Simulation summary

## Ge(110), with one H on each top Ge atom, etch step (*Ge)(*GeH)2GeH + HCl(g) → (*Ge)(*GeH)2GeCl + H2(g) (HCl replacing H), 1.36 nm² cell
HSE06-D3(BJ)//r2SCAN+rVV10 with a CCSD(T) cluster correction results
remark: not checked against measurements
binding energy of the reactant to the surface (negative if bound): -0.14 eV
E_rxn (non-interacting products minus non-interacting reactants): -0.65 eV